First-principles data

[BEEF-vdW] tetragonal Al4Fe3Mn (P4/mmm): DOS within ~0.4 eV of EF = 0.910 states/eV per atom, spin polarization around the Fermi energy = -39.78 %, maximum local spin moment = 2.445 Bohr magnetons
[SevenNet-l3i5 (machine-learned potential)] rhombohedral WSiC2 (R3m), neutral tungsten-site vacancy (V_{W}), 28-atom supercell, elemental reference states: defect formation energy = 2.71 eV
[HISS] Zn2TiMg, (110) slab, ≈9 Å thick, Mg → Al substitution at the outermost Mg sites: calculated E_gap = 0.00 eV
[r2SCAN] monoclinic Ga3InN2As2 (Pm), substitutional tin impurity at the arsenic site (Sn_{As}) (next to 3 Ga and 1 In), sublattice concentration 1/8: a-axis lattice constant = 6.165 Å, b-axis length = 3.580 Å, lattice parameter c = 6.523 Å, average nearest-neighbor distance at the 4-coordinate dopant site = 2.592 Å, volumetric strain based on volume per atom = 1.403 %
[TASK] Zr8Ni (I4/mmm): DOS within ~0.4 eV of EF = 1.284 states/eV per atom
[r2SCAN] monoclinic AlIn2BSb4 (010) (Cm), t_film = 4.3 Å: E_surf = 0.33 J m-2
[BLYP] tetragonal MnCu4Se4 (001) (I-42m), t_film = 11.1 Å: net spin moment = 0.33 μ_B/atom
[r2SCAN] trigonal Zn4Cd4S3Se5 (P3m1), substitutional tellurium impurity at the selenium site (Te_{Se}) (site 2 of 5), sublattice concentration 1/15: calculated largest energy gap near the Fermi level = 1.037 eV, calculated gap between the highest occupied and lowest unoccupied levels = 1.037 eV
[PBEsol+U] rhombohedral PuCaO4 (R-3m) (remark: doubtful): calculated E_gap = 0.00 eV
[LDA] tetragonal Ti2Zr3N5 (110) (I4/mmm), t_film = 8.9 Å (remark: doubtful: it includes the strain energy of another functional's geometry): E_surf = 1.71 J m-2
[TM] monoclinic Bi2Pb3S6 (C2/m), substitutional aluminum impurity at the lead site (Al_{Pb}) (site 3 of 3), dopant: Al, 16.7%: calculated largest energy gap near the Fermi level = 0.783 eV, calculated gap between the highest occupied and lowest unoccupied levels = 0.000 eV
[MACE-MPA-0 (machine-learned potential)] monoclinic Ni5Pt2 (C2/m): heat of formation = -0.06 eV per atom
[CHGNet 0.3.0 (machine-learned potential)] orthorhombic Pt8PdNi7 (Fmmm), dopants close together: energy of the pair relative to the two isolated defects = -0.051 eV
[r2SCAN] tetragonal GaZnCo2Ir2Ti2 (P-4m2): a-axis lattice constant = 4.236 Å, lattice parameter c = 5.969 Å
[HSE12s] MgHgSi2P4 (I-4): calculated largest energy gap near the Fermi level = 2.130 eV, calculated gap between the highest occupied and lowest unoccupied levels = 2.130 eV
[r²SCAN+D3(BJ)+SOC] orthorhombic Ag2BaTe2 (Pnma), substitutional bismuth impurity at the tellurium site (Bi_{Te}) (site 2 of 2), sublattice concentration 1/16: calculated largest energy gap near the Fermi level = 0.736 eV, calculated gap between the highest occupied and lowest unoccupied levels = 0.000 eV
[HISS] tetragonal AlB2N2P (100) (I-4m2), t_film = 7.4 Å: CBM depth below vacuum = 3.69 eV
[OFR2] monoclinic AlMo5Nb6 (C2/m), neutral molybdenum-site vacancy (V_{Mo}) (site 2 of 3), 24 atoms per supercell: DOS within ~0.4 eV of EF = 0.746 states/eV per atom
[BEEF-vdW] AgCu6In (P-6m2), neutral O interstitial, 24-atom cell: DOS within ~0.4 eV of EF = 0.267 states/eV per atom
[PBEsol] trigonal CrMo2VN4 (P3m1): lowest zone-center optical phonon frequency (negative if imaginary) = 147.5 1/cm
[LDA] monoclinic Pt3SeS5 (Cm) (remark: doubtful: it includes the strain energy of another functional's geometry): heat of formation = -0.51 eV per atom
[r²SCAN+D3(BJ)] 3R-gallium selenide, substitutional lead impurity at the gallium site (Pb_{Ga}) (site 2 of 2), sublattice concentration 1/14: substitution energy E_sub = 1.88 eV
[AM05] rhombohedral ZnAu2PtBa6 (R3): DOS within ~0.4 eV of EF = 0.796 states/eV per atom
[PET-OMAD-S (machine-learned potential)] hexagonal Sn2In3RhSc3 (10-10) (P-62m), t_film = 19.0 Å: E_surf = 0.87 J m-2
[PET-OMAD-S (machine-learned potential)] hexagonal Ti2MgC (P6_3/mmc): Hill shear modulus = 57.61 GPa, VRH-averaged elastic modulus E = 142.5 GPa, second-order elastic constant C11 = 227.4 GPa, second-order elastic constant C12 = 60.83 GPa, second-order elastic constant C13 = 29.58 GPa, second-order elastic constant C33 = 145.9 GPa
[r2SCAN] stannite Cu2ZnGeS4 (I-42m), Rh substituting for Cu, 1 in 8: a-axis lattice constant = 5.267 Å, lattice parameter c = 10.77 Å, average nearest-neighbor distance at the 4-coordinate dopant site = 2.345 Å, volumetric strain based on volume per atom = 0.850 %
[rev-vdW-DF2] monoclinic Pb3SnSe4 (Cm): mass density = 7.580 g/cm3, average nearest-neighbor distance = 3.021 Å, a-axis lattice constant = 8.692 Å, b-axis length = 8.697 Å, lattice parameter c = 12.99 Å, cell angle beta (conventional cell) = 109.5 °
[BEEF-vdW] tetragonal AuPd2 (I4/mmm), substitutional cadmium impurity at the gold site (Cd_{Au}), sublattice concentration 1/9: DOS within ~0.4 eV of EF = 1.133 states/eV per atom
[LDA] Pb4SSe2Te (P2/m), I substituting for Te, 1 in 4: substitution energy E_sub = -0.15 eV
[HSE06] tetragonal Ir3Zr2Mg (P4/mmm): DOS within ~0.4 eV of EF = 0.377 states/eV per atom
[SG4] hexagonal Sn3Ti5O (P6_3/mcm), neutral antisite tin on the titanium sublattice (Sn_{Ti}) (8-fold site), 36 atoms per supercell: DOS within ~0.4 eV of EF = 0.717 states/eV per atom
[PBEsol] La5Ru2Au (Fmmm), neutral Ru vacancy, 32-atom cell, from the pure elements: defect formation energy = 1.19 eV